Computed values

compound; space group; system; theory; remark; formation energy [eV]
orthorhombic MgSiN2; -; v_{N} (q = 0) (site 2 of 2), 32-atom cell, from the pure elements; PBEsol; doubtful; 5.49
Na2SeO3; P321; neutral Se vacancy, 36-atom cell, from the pure elements; PBEsol; -; 7.68
orthorhombic Ti2La2O7; Cmc2_1, orthorhombic; F_{i} (q = 0), 44-atom cell, from the pure elements; SevenNet-0 (machine-learned potential); -; -1.52
Be3CS; P3m1, trigonal; O_{i} (q = 0), under -1.2% of biaxial strain in the (0001) plane (on the ordered crystal's own axes), 35-atom cell, from the pure elements; PBE+D3(BJ); -; -1.47
Zn3S2Se; P3m1, trigonal; v_{Se} (q = 0) (site 2 of 2), 36-atom cell, from the pure elements; PBEsol; -; 3.26
WSeTe; P-3m1, trigonal; v_{Te} (q = 0), 24-atom cell, from the pure elements; PET-MAD-S 1.6 (machine-learned potential); doubtful: it includes the strain energy of another functional's geometry; 2.33
Ti3CN2; P-3m1; neutral N interstitial, 24-atom cell, from the pure elements; PBEsol; doubtful: it includes the strain energy of another functional's geometry; 3.16
Pb2Pd; I4/mcm, tetragonal; v_{Pb} (q = 0), 24-atom cell, Pb-rich; r2SCAN; -; 0.90
Se; P3_121, trigonal; v_{Se} (q = 0), under -0.8% of biaxial strain in the (0001) plane, 27-atom cell, from the pure elements; SevenNet-l3i5+D3(BJ) (machine-learned potential); -; 0.85
V3Al3C4O4; Pm, monoclinic; Va_{C} (q = 0) (site 2 of 4), 28-atom cell, from the pure elements; PBE; -; 1.04
α-MoB2; -; v_{Mo} (q = 0), 24-atom cell, B-rich; PET-OMAD-S (machine-learned potential); -; -0.86
Pb5CdS5Te; P1; neutral Pb vacancy (site 3 of 5), 24-atom cell, from the pure elements; RPBE; doubtful: it includes the strain energy of another functional's geometry; 2.45
NbGe2; P3212; neutral Nb vacancy, 27-atom cell, Nb-rich; PET-MAD-S 1.6 (machine-learned potential); -; 2.83
HfTiTa2Si8; Pm; neutral Ta-on-Si antisite (site 3 of 8), 24-atom cell, from the pure elements; PBE; -; 1.43
Zn2AgAu; Fm-3m, cubic; v_{Ag} (q = 0), 32-atom cell, from the pure elements; revTPSS; doubtful: it includes the strain energy of another functional's geometry; 0.58
Al2NP; R3m, rhombohedral; v_{P} (q = 0), 28-atom cell, from the pure elements; PBE; -; 1.34
Nb2Ta2C3; R3m, rhombohedral; v_{C} (q = 0) (next to 6 Ta), 28-atom cell, from the pure elements; MACE-MPA-0 (machine-learned potential); -; 1.38
AlLi; R-3m, rhombohedral; Li_{Al} (q = 0), under +2% of biaxial strain in the (111) plane, 32-atom cell, Li-rich; r2SCAN; doubtful: it includes the strain energy of another functional's geometry; -0.43
Al3Ga2P3As2; Imm2, orthorhombic; P_{i} (q = 0), 30-atom cell, from the pure elements; PBE; -; 3.01
MgCdF4; P4/mmm; neutral Mg vacancy, 24-atom cell, from the pure elements; PBEsol; -; 11.21
AlNb2C MAX phase; P6_3/mmc, hexagonal; C_{i} (q = 0), 32-atom cell, from the pure elements; PBE; -; 0.93
Mo2W2Ge3Si5; Pm, monoclinic; v_{Mo} (q = 0) (next to 5 Ge and 5 Si), 24-atom cell, from the pure elements; TPSS; doubtful: it includes the strain energy of another functional's geometry; 3.16
RuNiGe4; R-3m; neutral Ni vacancy, 24-atom cell, from the pure elements; revPBE; doubtful: it includes the strain energy of another functional's geometry; 1.33
PbAl2SnO6; R3; neutral Al-on-Pb antisite, 40-atom cell, from the pure elements; SevenNet-0 (machine-learned potential); -; -2.76
TiZrN2; P3m1, trigonal; N_{i} (q = 0), 36-atom cell, from the pure elements; PBEsol; doubtful: it includes the strain energy of another functional's geometry; 2.39
Ge3Si3N8; Imm2; neutral H interstitial, 28-atom cell, from the pure elements; PBE; -; 2.80
SnSi4C2Ge3; Cm, monoclinic; Ge_{i} (q = 0), 30-atom cell, from the pure elements; PBEsol; -; 1.90
ZnBeO2; P3m1, trigonal; v_{Zn} (q = 0), 36-atom cell, from the pure elements; LDA; doubtful: it includes the strain energy of another functional's geometry; 5.68
GaScN2; R-3m, rhombohedral; N_{Ga} (q = 0), 28-atom cell, from the pure elements; PBE; doubtful: it includes the strain energy of another functional's geometry; 5.23
MoW4N5; P-6m2, hexagonal; v_{Mo} (q = 0), 40-atom cell, from the pure elements; PET-OMAD-S (machine-learned potential); -; -1.40
NiPdSi2; Pmn2_1, orthorhombic; v_{Ni} (q = 0), 32-atom cell, from the pure elements; vdW-DF; doubtful: it includes the strain energy of another functional's geometry; 1.42
Sn3CuO4; Pmm2, orthorhombic; v_{Cu} (q = 0), 32-atom cell, from the pure elements; PBE+D3(BJ); -; 0.38